DFT results

compound	system	functional	remark	distance from the sheet's mid-plane [Å]	Bader charge of Si [e]	magnetic moment in the PAW sphere of Si [μB]	shortest distance from the guest Si to the sheet's N [Å]	shortest distance from the guest Si to the sheet's B [Å]	largest displacement of an atom of the sheet [Å]
atomic silicon (one atom) on a pristine freestanding monolayer h-BN nanosheet	at the TS for diffusion through the layer	r2SCAN+rVV10	bonds of the sheet break open	0.34	2.11	0.00	1.70	1.85	2.46